First-principles data

Task: estimate the DFT (PBEsol) result for a neutral B vacancy in CaB2SnO6 in R-3 (40-atom cell, from the pure elements).
Answer: formation energy 10.72 eV

Q: What does r2SCAN+D3(BJ)-ATM+SOC give for a neutral Se vacancy (site 1 of 2) in a sheet of Zr3Se4Te2 (27-atom cell, from the pure elements) (remark: doubtful: it includes the strain energy of another functional's geometry)?
A: The formation energy is 3.34 eV.

Q: What does DFT (PBEsol) give for the neutral point defect V(Ba) in tetragonal Ba3Pd4Au4 in I-42m (33-atom cell, from the pure elements)?
A: The formation energy is 3.50 eV.

Q: What does DFT (PBEsol) give for the neutral point defect V(Mg) in hcp elemental magnesium in P63/mmc (36-atom cell, from the pure elements) (remark: doubtful)?
A: The formation energy is 0.88 eV.
In experiments on Mg (P63/mmc), the vacancy formation energy is 0.8 eV (single crystal).

Task: estimate the HSE06 hybrid DFT result for the neutral point defect Ta(Cu) in tetragonal TaAu2Cu in P4/mmm (32-atom cell, from the pure elements) (remark: doubtful: it includes the strain energy of another functional's geometry).
Answer: formation energy 1.39 eV

Q: What does SevenNet-l3i5 (machine-learned potential) give for the neutral point defect V(Sb) (next to 1 Ga and 3 In) in monoclinic ordered In0.8Ga0.2As0.6Sb0.4 in Cm (30-atom cell, from the pure elements)?
A: The formation energy is 1.40 eV.

Task: estimate the HSE06 hybrid DFT result for the neutral point defect V(As) in hexagonal Ga3P2As in P63mc (36-atom cell, from the pure elements) (remark: doubtful: it includes the strain energy of another functional's geometry).
Answer: formation energy 3.64 eV

Task: estimate the r2SCAN+rVV10 result for the neutral point defect Ge(Si) in monoclinic Al2GeSiO7 in Cc (44-atom cell, from the pure elements) (remark: doubtful: the cell isn't fully relaxed).
Answer: formation energy 3.69 eV

Task: estimate the r2SCAN+SOC result for the neutral point defect Vac(N) (site 3 of 3) in orthorhombic Nb4VC2N3 in Amm2 (50-atom cell, from the pure elements) (remark: doubtful: it includes the strain energy of another functional's geometry).
Answer: formation energy 3.16 eV

Task: estimate the DFT (PBEsol) result for the neutral point defect N(i) in cubic Ti4P3 in I-43d (28-atom cell, P-rich).
Answer: formation energy 1.11 eV

Q: What does rev-vdW-DF2 give for the neutral point defect B(i) in tetragonal La2Ir3CuP4 in P-4m2 (30-atom cell, from the pure elements) (remark: doubtful: it includes the strain energy of another functional's geometry)?
A: The formation energy is 1.86 eV.

Q: What does r2SCAN meta-GGA give for the neutral point defect V(Mg) (site 1 of 5) in tetragonal Mg14InBi in P4/mmm (32-atom cell, from the pure elements)?
A: The formation energy is 0.78 eV.

Q: What does DFT (PBEsol) give for the neutral point defect K(i) in rock-salt potassium hydride (32-atom cell, H-rich)?
A: The formation energy is 3.16 eV.

Task: estimate the DFT (PBEsol) result for a neutral O vacancy (site 3 of 4) in Li3AlGa2O6 in Cm (36-atom cell, from the pure elements).
Answer: formation energy 5.07 eV

Q: What does HSE06 hybrid DFT give for the neutral point defect Nb(W) in tetragonal LiNbWO6 in P-421m (36-atom cell, from the pure elements) (remark: doubtful: it includes the strain energy of another functional's geometry)?
A: The formation energy is 0.96 eV.

Q: What does PET-OMat-S (machine-learned potential) give for the neutral point defect V(P) (4-fold site) in orthorhombic AlBP2 in Pmn21 (32-atom cell, from the pure elements)?
A: The formation energy is 1.82 eV.